Computed values

## AlCaSiH (#156), species: H2
r2SCAN results
reaction energy for H2 evolution: 1.13 eV per molecule
weight fraction released as H2 in the first step: 1.05 %